Computed values

ZnS (space group Cm), Sb substituting for S (site 1 of 5), 1 in 15; DFT-PBEsol; unit cell dimension a 6.593 angstrom; unit-cell edge length b 3.806 angstrom; length of lattice vector c 15.89 angstrom; ⟨d⟩ from the doped site to its 4 NNs 2.542 angstrom; change in average atomic volume 2.937 %
bismuth sodium titanate (NaBiTi2O6) (space group R3, #146), Sb_Ti defect (3-fold site), 1 out of 8; DFT-PBEsol; net spin magnetization integrated over the cell 0.926 Bohr magnetons; highest spin moment of any atom 0.089 Bohr magnetons
4H-silicon carbide (space group P63mc, #186), neutral C_i defect, supercell size: 32 atoms; DFT-r2SCAN (remark: doubtful); calculated largest E_g near the Fermi energy 0.460 eV; vs expt.: undoped SiC (4H, P63mc): band gap = 3.3 eV (approximate)
Ga4Al4P5As3 (space group Cm, #8), neutral H_i defect, 32-site supercell, all Δμ = 0 relative to the elemental phases; TPSS (remark: doubtful: it includes the strain energy of another functional's geometry); defect formation enthalpy ΔH_f 2.03 eV
MgCd4ZnSe5S (space group Pm, #6); MACE-MPA-0 (machine-learned potential); Hill-averaged shear modulus G_H 15.35 GPa; Hill-averaged Young's modulus 41.23 GPa; highest Γ-point phonon frequency of the simulation cell 276.1 cm^-1; ΔH_mix relative to MgCd4ZnSe6 (Pm) and MgCd4ZnS6 (Pm) 8.696 meV atom⁻¹; ν_VRH 0.343; polycrystalline longitudinal sound velocity 3.659 km s⁻¹
Co2Pd (space group I4/mmm, #139); MEAM (force field); atomic volume 12.3 Å^3/atom
nickel monoaluminide (NiAl), (110) slab, ca. 14 Å thick, outermost aluminum exchanged for iron; DFT-PBEsol; electron work function 4.81 eV
MnCoCuAl (space group P4mm, #99); SevenNet-l3i5 (machine-learned potential) (remark: not the ground state); Hill-averaged shear modulus G_H 55.93 GPa; Hill-averaged Young's modulus 147.2 GPa; C11 196.1 GPa; C12 161.2 GPa; C13 100.8 GPa; C33 140.3 GPa
TlGaSSe, As_S defect in a sheet, As doping level: 25%; rVV10 (remark: doubtful); electron work function 5.80 eV
PtSSe (space group P-3m1, #164), free-standing 2D crystal, layer count 2; revPBE; ionization potential 4.59 eV
GaAl2As2P (010) surface (space group Cm, #8), 4.0 Å thick layer; MS2; electron affinity χ 3.65 eV
Sn2S3Se (space group Imm2, #44); PET-OMat-S (machine-learned potential); atomic volume 25.1 Å^3/atom
MgZnO2 (space group P3m1, #156), neutral O_i defect, supercell size: 36 atoms; B3LYP+D4; calculated largest E_g near the Fermi energy 3.858 eV; calculated E_LUMO − E_HOMO 3.858 eV; vs expt.: Mg0.5Zn0.5O (alloy): band gap = 4.5 eV (film)
β-titanium(III) chloride, neutral Ti_i defect, supercell size: 24 atoms; PBE+D3(BJ); greatest distance moved by any host atom 0.192 angstrom
TiNbCN (space group P-1, #2), neutral v_N defect (next to 2 Nb and 4 Ti), 32-site supercell, all Δμ = 0 relative to the elemental phases; DFT-PBEsol; defect formation enthalpy ΔH_f 2.20 eV
Sc3In3Ga2BAl3N12 (space group P3, #143); DFT-HSE06 (remark: doubtful: it includes the strain energy of another functional's geometry); ΔH_mix relative to Sc3Ga5BAl3N12 (P31m) and Sc3In5BAl3N12 (P31m) 9.033 meV atom⁻¹
cadmium(II) chloride (CdCl2) (space group R-3m, #166), free-standing 2D crystal, layer count 2; PBEsol+D3(BJ); ionization potential 7.74 eV
wurtzite indium(III) phosphide (11-20) surface (space group P63mc, #186), 6.3 Å thick layer; DFT-PBE; surface energy per unit area 0.56 J m-2; vs expt.: InP (F-43m): surface energy = 0.86 J/m² (single crystal, (110) face, indentation bend fracture)
trigonal Te (space group P3121), (0001) surface, 6.0 Å film; WC; electron affinity χ 4.87 eV; vs expt.: Te (P3121): electron affinity = 4.6 eV
beta-MgPd3 (space group Pm-3m), (111) surface, 6.8 Å film; DFT-PBE; electron work function 4.59 eV
MgLuIn3Ga3 (space group P-4m2), neutral Mg-on-Ga antisite (next to 2 Ga, 6 In, 2 Lu and 2 Mg), 32-atom cell; DFT-PBEsol; average DOS within approximately ±0.4 eV of the Fermi level 0.427 states/eV per atom
orthorhombic tridymite (silicon dioxide) (space group C2221, #20), (110) face, 13.1 Å thick layer; PBE0@PBE; ionization potential 8.64 eV; vs expt.: SiO2 (amorphous): ionisation energy = 9.4 eV
AlB5N5As (space group P1, #1); SevenNet-0+D3(BJ) (machine-learned potential); atomic volume 12.0 Å^3/atom
Fe7Ni (space group Cmmm, #65), neutral v_Ni defect, supercell size: 32 atoms; DFT-PBEsol; average outward displacement of the defect's nearest neighbors -0.089 angstrom; greatest distance moved by any host atom 0.090 angstrom